First-principles data

At the r²SCAN+rVV10 shifted to the HSE06 gap level, Mn2GeSe4 in I-4, #82 shows a theoretical absorption edge offset above Eg of 0.19 eV, an absorption threshold for vertical transitions at α = 10 μm⁻¹ of 2.84 eV, a 589 nm absorption coefficient due to k-conserving transitions of 0.00 per μm and a η_max of an ideal 0.5 μm thick solar cell (direct transitions only) of 15.4 %.

At the r²SCAN+U shifted to the HSE06 gap level, TlCoF5 in C2/c, #15 shows a theoretical absorption edge offset above Eg of 0.68 eV, an absorption threshold for vertical transitions at α = 10 μm⁻¹ of 3.87 eV, a 589 nm absorption coefficient due to k-conserving transitions of 0.025 per μm and a η_max of an ideal 0.5 μm thick solar cell (direct transitions only) of 9.3 %.

According to r²SCAN shifted to the HSE06 gap + SOC, lead thiosilicate (Pb2SiS4) in P21/c, #14 has a theoretical absorption edge offset above Eg of 0.10 eV, an absorption threshold for vertical transitions at α = 10 μm⁻¹ of 2.92 eV, a 589 nm absorption coefficient due to k-conserving transitions of 0.00 per μm and a η_max of an ideal 0.5 μm thick solar cell (direct transitions only) of 10.3 %.

At the r²SCAN+rVV10 shifted to the HSE06 gap level, FeNbTe3 in P21/m, #11 shows a theoretical absorption edge offset above Eg of 0.14 eV, an absorption threshold for vertical transitions at α = 10 μm⁻¹ of 0.53 eV, a 589 nm absorption coefficient due to k-conserving transitions of 38 per μm and a η_max of an ideal 0.5 μm thick solar cell (direct transitions only) of 6.0 %.

According to r²SCAN+rVV10 shifted to the HSE06 gap, K2MgPu2Se6 in C2/m, #12 has a theoretical absorption edge offset above Eg of 0.18 eV, an absorption threshold for vertical transitions at α = 10 μm⁻¹ of 1.60 eV, a 589 nm absorption coefficient due to k-conserving transitions of 9.5 per μm and a η_max of an ideal 0.5 μm thick solar cell (direct transitions only) of 28.0 %.

According to r²SCAN+U shifted to the HSE06 gap, Sr4ScV3O12 in I4/mmm has a theoretical absorption edge offset above Eg of 0.62 eV, an absorption threshold for vertical transitions at α = 10 μm⁻¹ of 2.21 eV, a 589 nm absorption coefficient due to k-conserving transitions of 0.15 per μm and a η_max of an ideal 0.5 μm thick solar cell (direct transitions only) of 13.9 %.

At the r²SCAN+rVV10 shifted to the HSE06 gap level, dilanthanum tritelluride (La2Te3) in Pnma, #62 shows a theoretical absorption edge offset above Eg of 0.71 eV, an absorption threshold for vertical transitions at α = 10 μm⁻¹ of 1.78 eV, a 589 nm absorption coefficient due to k-conserving transitions of 11 per μm and a η_max of an ideal 0.5 μm thick solar cell (direct transitions only) of 10.3 %.

According to r²SCAN+U shifted to the HSE06 gap, BaLa2CrO5 in Immm, #71 has a theoretical absorption edge offset above Eg of 0.18 eV, an absorption threshold for vertical transitions at α = 10 μm⁻¹ of 4.93 eV, a 589 nm absorption coefficient due to k-conserving transitions of 1.9 per μm and a η_max of an ideal 0.5 μm thick solar cell (direct transitions only) of 21.6 %.

According to r²SCAN shifted to the HSE06 gap, CuPtTeO6 in C2/c has a theoretical absorption edge offset above Eg of 0.11 eV, an absorption threshold for vertical transitions at α = 10 μm⁻¹ of 2.89 eV, a 589 nm absorption coefficient due to k-conserving transitions of 0.00 per μm and a η_max of an ideal 0.5 μm thick solar cell (direct transitions only) of 9.1 %.

At the r²SCAN shifted to the HSE06 gap level, Li2AgNpO6 in C2/m, #12 (remark: Its Ag is formally divalent, but has no moment here. Opposed spins weren't tried, and may lie lower and have a far wider gap, so this state and its values may be false) shows a theoretical absorption edge offset above Eg of 0.30 eV, an absorption threshold for vertical transitions at α = 10 μm⁻¹ of 2.81 eV, a 589 nm absorption coefficient due to k-conserving transitions of 2.0 per μm and a η_max of an ideal 0.5 μm thick solar cell (direct transitions only) of 18.6 %.

According to r²SCAN shifted to the HSE06 gap, Ca2PtRhO6 in C2/m has a theoretical absorption edge offset above Eg of 0.50 eV, an absorption threshold for vertical transitions at α = 10 μm⁻¹ of 2.15 eV, a 589 nm absorption coefficient due to k-conserving transitions of 1.2 per μm and a η_max of an ideal 0.5 μm thick solar cell (direct transitions only) of 21.1 %.

At the r²SCAN+rVV10 shifted to the HSE06 gap level, NpZrS4 in C2/m, #12 shows a theoretical absorption edge offset above Eg of 0.26 eV, an absorption threshold for vertical transitions at α = 10 μm⁻¹ of 2.95 eV, a 589 nm absorption coefficient due to k-conserving transitions of 0.00 per μm and a η_max of an ideal 0.5 μm thick solar cell (direct transitions only) of 11.6 %.